Simulation summary

Compound	Symmetry	Theory	Remark	Result
Cs2Ti4Cr2O13	C2/m	PBE+U	-	heat of formation -2.85 eV/atom
Al2B2N3Sb	Pmm2	DFT (LDA)	doubtful: it includes the strain energy of another functional's geometry	heat of formation -0.09 eV/atom
Sn2Si3GeP8	Pm	DFT-PBEsol	-	DOS within ~0.4 eV of EF 0.196 states/eV per atom
zinc blende niobium mononitride	-	PW91	-	DOS within ~0.2 eV of EF 0.705 states/eV per atom; average band velocity magnitude at EF 3.638 10⁵ m/s